First-principles data

HISS gives C on Si's site near the interface of nitrided SiO2 on 4H-SiC(11-20) (0.9 Å into the 4H-SiC from interface 2, at a site bonded to 1 C + 2 N + 1 O) (remark: one site in one model; one charge is only metastable; the same calculation in HSE06 missed its lab check) a position of the 0/-1 charge transition level relative to the valence-band maximum of 4H-SiC of 3.90 eV and a position of the -1/-2 charge transition level relative to the valence-band maximum of 4H-SiC of 4.35 eV.